First-principles data

With RPBE, we obtain for Ru at the Σ9 (114)[1-10] symmetric tilt grain boundary in bcc W (1.17 solute atoms per nm²) (remark: the same calculation in r2SCAN missed its lab check) a segregation energy at the most stable site, relative to the most stable site in bulk W (negative = bound) of -1.37 eV.